orthorhombic Ba2RhPdSn4 in Amm2, #38 by BEEF-vdW => electronic density of states near the Fermi level (within about 0.2 eV) 0.475 states/eV per atom
tetragonal CaZnSe2 in I-42d, #122 by MACE-MPA-0 (machine-learned potential) (remark: doubtful: it relaxed to a cell whose proportions differ from the given one's by over 8%) => ΔEf -1.21 eV per atom
trigonal Cd2HgSSe2 in P-3m1, #164 by PET-OMAD-S (machine-learned potential) => ΔEf -0.36 eV per atom
rhombohedral Mg2Pt3Si in R-3m, #166 by GGA-PBEsol => electronic density of states near the Fermi level (within about 0.2 eV) 0.243 states/eV per atom
rhombohedral NaHoO2 in R-3m, #166 by GGA-PBEsol => incompressibility 87 GPa
ZrPdAg in I4mm by GGA-PBEsol => c13 106.5 GPa, c33 251.7 GPa, c44 63.23 GPa, polycrystalline Poisson's ratio ν (Hill average) 0.347
tetragonal Rb3SiH7 in P4/mbm, #127, constrained to the K3SiH7 lattice by r²SCAN => average nearest-neighbor distance 2.006 Å, average distance from the Rb site to the atoms in its nearest-neighbour shell 2.760 Å
RuCu2O5 in I4mm by r2SCAN+D3(BJ) => a 5.385 Å, unit-cell parameter c 8.830 Å, crystal density 3.996 g cm⁻³, average nearest-neighbor distance 1.841 Å